Computed values

Ba1 Ca1 Ge1 S4 (space group P21/m, No. 11)
functional: GW (G0W0@r²SCAN)
calculated VBM–CBM gap: 4.3 eV